Computed values

* ZnTe (F-43m), interstitial Ag: DD-RSH-CAM Ag–Zn nearest-neighbour bond length for charge +1 2.76 Å